Computed values

Formula & Symmetry & System & Theory & Remark & Result \\
\hline
wurtzite AlN & P6_3mc, no. 186 & antimony-on-nitrogen substitution, in its lowest form at each charge & r2SCAN & not checked against measurements & lowest principal value of the elastic dipole (positive if it expands the crystal) (charge +1, Fermi level at the valence band top) 28.2 eV; middle principal value of the elastic dipole (positive if it expands the crystal) (charge +1, Fermi level at the valence band top) 31.0 eV; highest principal value of the elastic dipole (positive if it expands the crystal) (charge +1, Fermi level at the valence band top) 31.0 eV \\
SiH2Cl2 adsorbed on the Cl-precovered (8.5 nm⁻²), Co/Si-terminated CoSi(100) surface & - & 1.17 nm² cell & RPBE//rev-vdW-DF2 & the same calculation in rev-vdW-DF2 missed its lab check on clean surfaces; the surface itself rearranges; it may split as it lands; an adsorbed state may be short-lived; it binds differently on the clean surface & change in adsorption energy from the clean surface (positive if weaker) 0.88 eV \\
Lu,Ta-codoped polar orthorhombic HfO2 (Pca2₁) with 12.5% Lu and 12.5% Ta on the cation sites & - & stress-free, one quasi-random Hf24Lu4Ta4O64 cell, uniform polarization reversal with the polar and spacer layers swapping roles & PBEsol & not checked against measurements; another path to the same state is lower & switching barrier 72.4 meV per formula unit \\
initially adsorbate-free monoclinic HfO2(-111) after uptake of 3.1 HCl per nm² & - & 1.31 nm² cell & r2SCAN+rVV10 & a rebuilt layer, which a real surface needn't reach; from a provisional projection & mean Cl-Hf ICOHP (added Cl bonded to 1 Hf) -4.23 eV; mean Cl-Hf bond order ICOBI (added Cl bonded to 1 Hf) 0.65 \\
decomposition of surface-bound C2H4 to 2 surface-bound CH2 fragments on nitrogen/titanium-terminated TiN(100) & - & - & RPBE//rev-vdW-DF2 & not checked against measurements & reaction energy (each species adsorbed separately) 2.26 eV \\
missing germanium atom near the interface of pseudomorphic Si0.75Ge0.25 on Si(001) & - & 7.6 Å into the Si0.75Ge0.25 from interface 1, at a site bonded to 2 Ge + 2 Si, Fermi level at the VBM of Si0.75Ge0.25, against Ge & r2SCAN & one site in one model; not checked against measurements & formation energy (charge +2) 3.80 eV; formation energy (charge +1) 3.53 eV; formation energy (charge 0) 3.35 eV; formation energy (charge -1) 3.62 eV \\
V_Ru on the Al/Ru-terminated (112) surface of Os2Al3-type Ru2Al3 & - & ideal cut, lowest-energy termination & RPBE & not checked against measurements; this ideal face wouldn't be stable in equilibrium; uses lower magnetic states in which it wasn't relaxed & effective formation energy (against the bulk, stoichiometric crystal at 300 °C) -0.02 eV \\
gas-phase dissociation InH(NMe2) → InH + NMe2 & - & - & r2SCAN-D4//ωB97X-D3(BJ) & not checked against measurements & bond dissociation energy at 0 K 1.09 eV \\
bare W(110) versus amorphous Si3N4 with 4.3 NH2 and 4.3 NH per nm² & - & initial uptake of tetrakis(dimethylamido)hafnium after the inhibitor 3-hexyne (100 Pa; a layer with a one-molecule gap in each cell wherever it stays), precursor at 10 Pa & transition-state theory on rev-vdW-DF2//r2SCAN+rVV10 (no better than guessing on published processes) & this method missed its lab check on sticking probabilities; first steps on ideal surfaces, not a film's selectivity; one patch of a glass that a learned potential made; the slab has a lower form; this approach missed its lab check on selectivity; uptake on W(110) is rough & log10 of the uptake rate on W(110) over that on Si3N4 (150 °C) -6.9; log10 of the uptake rate on W(110) over that on Si3N4 (250 °C) -5.6; log10 of the uptake rate on W(110) over that on Si3N4 (350 °C) -4.7 \\
monoclinic ordered In0.125Al0.875N & Cm, no. 8 & ruthenium-on-indium substitution, an ordered alloy & r2SCAN with HSE06 band edges & such peaks were too low in GaN & emission peak if radiative (hole capture at charge 0) 2.28 eV \\
amorphous ternary oxide containing indium and zinc in a mole ratio of 1 to 3 & - & Zn atom (bonded to 4 O; 2.28 Å from the defect) at interstitial H (charge -1; as a hydroxyl; nearest metals Zn at 2.3 Å, Zn at 2.4 Å, Zn at 2.5 Å, Zn at 2.7 Å and Zn at 2.9 Å) & HSE06 on r2SCAN geometries & such values missed their lab check; a learned potential made the glass; it may ionize in a larger cell; metals trap two of the electrons, and in HSE06 such forms are almost never as stable as charge +1; includes a lasting rearrangement of the glass & quadrupole coupling C_Q of ⁶⁷Zn -17.7 MHz \\
gas-phase electron-impact dissociative ionization OsI + e⁻ → I⁺ + Os + 2e⁻ & - & - & r2SCAN-D4//ωB97X-D3(BJ) & not checked against measurements; includes a large, rough spin-orbit shift; an electronic state is unsure & thermochemical threshold energy at 0 K 13.17 eV \\